DFT results

Pb4ZnS3Se2 (space group I4mm) | LDA | theoretical band gap 0.25 eV